With r²SCAN, we obtain for Zr6ZnAg (space group Pm-3) an electron-phonon coupling constant λ of 0.979 and an electrons' mean free path at 300 K of 2.114 nm.
Calculations on Y6C2NO3 (space group C2/m) with r²SCAN+SOC yield a density of states within about 0.4 eV of the Fermi level of 0.135 states/eV per atom.
With HISS, we obtain for SrOBr (space group C2/m) (external pressure of 1.5 GPa) a calculated band gap of 5.6 eV.
With HSE, we obtain for Y3ScC2 (space group R-3m) an elastic constant C33 of 120.5 GPa, an elastic constant C44 of 19.04 GPa, a highest zone-centre vibration of the computed cell of 531.7 cm⁻¹, an energy of mixing from Y2C and Sc2C in the R-3m structure of 23.83 meV/atom, a Poisson's ratio (Hill average) of 0.273 and a longitudinal speed of sound in a polycrystal of 5.382 km/s.
With GGA-PBEsol, we obtain for Sn2PbSi (space group I-42d) (ε_[110] = -1%, uniaxial) a density of states within about 0.2 eV of the Fermi level of 0.078 states/eV per atom, an energy relative to the unstrained cell of 0.629 meV/atom and a uniaxial stress, positive in tension of -0.628 GPa.
With GGA-PBEsol, we obtain for Fe2Zn2Ge (space group P-3m1) a net magnetic moment of 0.7 μB per atom.
Calculations on Ni3PdIn4 (space group Im-3m) with LDA yield a formation energy of -0.2 eV per atom.
Calculations on Ta3Cu2 (space group I4/mmm) with HSE (remark: without LO-TO splitting) yield a highest zone-center phonon frequency of 199 cm⁻¹.